Computed values

Within DFT-HSE06, Ba<sub>2</sub>Cu<sub>3</sub>VS<sub>6</sub> in #15 is found to have a calculated least direct gap of 1.78 eV, a density of 4.41 g/cm³ and an energy above competing phases of 39 meV/atom.
ordered Hf<sub>0.75</sub>Zr<sub>0.25</sub>O<sub>2</sub> in #2 was studied in DD-RSH-CAM with spin-orbit coupling, where its calculated excess of the least direct gap over the band gap by DD-RSH-CAM equals 0.07 eV.
TbP<sub>5</sub> in #11 was studied in DFT-HSE06, where its formation energy equals -0.65 eV/atom.
Na<sub>2</sub>SiP<sub>2</sub> (211) in #72 was studied in DFT-r2SCAN, where its surface energy equals 0.44 J/m2.
A Fe<sub>i</sub> center in Ag<sub>2</sub>CdSnTe<sub>3</sub>S in #8 was studied in r²SCAN+rVV10, against HSE06's band edges, where its defect's deepest level, from the nearer band edge equals 0.27 eV.
Zn<sub>2</sub>In<sub>2</sub>O<sub>5</sub> in #160 was studied in DFT-HSE06, where its complexity factor of the electrons in HSE06 equals 1, its electron mass in HSE06, in the lightest direction equals 0.24 mₑ, its electron mass in HSE06, in the heaviest direction equals 0.24 mₑ, its least vertical distance from the electrons' band to the next, near its edge, in HSE06 equals 1.96 eV, its assured complexity factor of the electrons in HSE06 equals 1 and its assured density-of-states mass of the electrons in HSE06 equals 0.23 mₑ.
Within r²SCAN+rVV10, Sc<sub>2</sub>Nb<sub>3</sub>Si<sub>3</sub> (231) in #38 is found to have a surface energy of 2.27 J/m2.
Ta<sub>3</sub>GeC<sub>2</sub> in #194 was studied in DFT-HSE06, where its calculated band gap equals 0.00 eV.
GeSe2 in Fdd2 was studied in r²SCAN+rVV10, where its density equals 4.38 g/cm³, its energy above competing phases equals 11 meV/atom and its cohesive energy equals 3.44 eV/atom. Experimentally, GeSe2 (amorphous) has a density of 4.16 g/cm³ (293 K). Experimentally, GeSe2 (phase not stated) has a cohesive energy of 3.14 eV per atom (heats of formation).
Within r²SCAN+rVV10, the (11-23) surface of KCaPt6B2 in P6/mmm is found to have a surface energy of 1.56 J/m2.
EuGdCuO<sub>4</sub> in #107 was studied in r²SCAN+U+rVV10, where its bulk modulus equals 157 GPa.
A V<sub>Zn</sub><sup>0</sup> center in La<sub>2</sub>Au<sub>3</sub>Zn in #69 (Zn-rich chemical potentials) was studied in DFT-r2SCAN, where its formation energy equals 0.89 eV.
Within DFT-r2SCAN, Y7Al24CrO48 in C2 is found to have a shear modulus of 88 GPa and a Young's modulus of 226 GPa.
Within the study of adsorption in HSE06 (starting from r²SCAN's structures), the (101) surface of ZrNiGe in Pnma is found to have an adsorption energy of H by HSE06 of -1.18 eV, an adsorption energy of OH by HSE06 of -2.198 eV and an adsorption energy of H less that of OH by HSE06 of 1.02 eV.
Mn<sub>4</sub>FeGa in #8 was studied in DFT-r2SCAN, where its volume equals 13.7 Å³/atom.
Ba4In6O13 in Iba2 was studied in DFT-r2SCAN, where its net magnetic moment equals 0.00 μB/atom.